Task: estimate the HSE06 hybrid DFT result for a (100)-oriented surface of orthorhombic scandium digermanide (Cmcm, No. 63) (film 7.7 angstroms in thickness).
Answer: density of states within about 0.2 eV of the Fermi level 0.442 states/eV per atom

Task: estimate the HSE06 hybrid DFT result for rhombohedral Ca<sub>2</sub>RhIn<sub>3</sub> (R-3m, No. 166).
Answer: density of states within about 0.4 eV of the Fermi level 0.403 states/eV per atom

Q: What does DFT (PBEsol) give for sulfur on the oxygen site (site 1 of 4) in orthorhombic CsB<sub>2</sub>TaO<sub>6</sub> (Pmn2<sub>1</sub>, No. 31) (substitution level 1/24)?
A: The substitution energy is 3.41 eV.

Task: estimate the r²SCAN+D3(BJ)-ATM result for a (010)-oriented surface of monoclinic KNaTl<sub>2</sub>O<sub>2</sub> (Cm, No. 8) (film 3.5 angstroms in thickness).
Answer: surface energy 0.43 J/m²

Q: What does r2SCAN meta-GGA give for arsenic on the tellurium site (site 2 of 3) in orthorhombic Cd<sub>3</sub>SeTe<sub>2</sub> (C222, No. 21) (doped with 12.5% arsenic)?
A: The lattice constant a is 6.340 Å, the lattice constant b is 19.32 Å, the lattice constant c is 6.336 Å, the mean distance from the doped site to its 4 nearest neighbours is 2.617 Å and the change in volume per atom is -2.021 %.

Task: estimate the r2SCAN meta-GGA result for a (100)-oriented surface of tetragonal MgLaPdSi<sub>2</sub> (I-4m2, No. 119) (film 8.3 angstroms in thickness).
Answer: surface energy 1.46 J/m²

Q: What does SCAN+rVV10 give for tetragonal Sc<sub>4</sub>CSb<sub>2</sub> (I4/mmm, No. 139)?
A: The density of states within about 0.4 eV of the Fermi level is 0.728 states/eV per atom.

Task: estimate the r²SCAN+rVV10 result for the (101) surface of Ba2Cu3BiO6 (P4/mmm) (7.3 Å film).
Answer: density of states within about 0.2 eV of the Fermi level 0.455 states/eV per atom

Q: What does HSE06 hybrid DFT give for a (10-10)-oriented surface of hexagonal Cd<sub>2</sub>ZnS<sub>3</sub> (P6<sub>3</sub>mc, No. 186) (film 10.4 angstroms in thickness)?
A: The calculated smallest direct gap is 2.587 eV.

Q: What does PBEsol+DMFT give for cubic Mg<sub>2</sub>NiAg (Fm-3m, No. 225)?
A: The calculated band gap is 0.00 eV.

Task: estimate the HSE06 hybrid DFT result for a neutral Al-on-Ba antisite in BaAlBO3F2 (P63/m) (48-atom cell, from the pure elements).
Answer: formation energy 5.87 eV

Task: estimate the SevenNet-l3i5 (machine-learned potential) result for rhombohedral InTeS<sub>2</sub> (R-3m, No. 166).
Answer: formation energy -0.32 eV per atom

Task: estimate the HSEsol result for orthorhombic Ti<sub>4</sub>AlCNO (Imm2, No. 44) (remark: doubtful: it includes the strain energy of another functional's geometry).
Answer: energy of mixing from Ti4AlC2O and Ti4AlN2O in the P-6m2 structure -31.71 meV/atom

Task: estimate the r2SCAN meta-GGA result for a neutral tantalum-on-scandium antisite defect in cubic ScTaFe<sub>4</sub> (F-43m, No. 216) (24 atoms per supercell, pure elements as reference).
Answer: formation energy 0.31 eV

Q: What does r²SCAN+SOC give for a neutral copper-on-platinum antisite defect in monoclinic PtCu<sub>5</sub> (Cm, No. 8) (36-atom host supercell, Cu-rich regime) (remark: doubtful: it includes the strain energy of another functional's geometry)?
A: The formation energy is 0.02 eV.

Task: estimate the DFT (PBEsol) result for Pt3Si (Pnma).
Answer: density of states within about 0.4 eV of the Fermi level 0.294 states/eV per atom